{"compound": "low-density amorphous InGaZnO₄ (5.24 g/cm³)", "system": "Zn atom (bonded to 4 O at 1.86 to 2.05 Å), sample 4, generated by quenching, no defect introduced", "method": "LAK on r²SCAN geometries", "remark": "such values missed their lab check; a learned potential made the glass", "C_Q (e²qQ/h) of ⁶⁷Zn [MHz]": -25.5}